DFT results

[r2SCAN meta-GGA] pseudobrookite Ga₂TiO₅: directionally averaged hole effective mass (harmonic mean) = 1.286 m_0, median photon energy of the optical transitions = 7.620 eV
[GW (G0W0 from HSE06)] NaP₃O₈ (space group No. 12), -1% uniaxial strain along [001]: calculated E_g = 8.69 eV